Computed values

| formula | space group | functional | result |
|---|---|---|---|
| In4 Ni1 Sc5 | P4/mmm | DFT-r2SCAN | CIELAB lightness L* 74; CIE 1976 a* coordinate -1; CIE b* -3; C* 3 |
| La3Pt5Al6 | Pmmn | DFT-r2SCAN | ρλ figure of merit along the worst transport axis 50.4 ×10⁻¹⁶ Ω m² |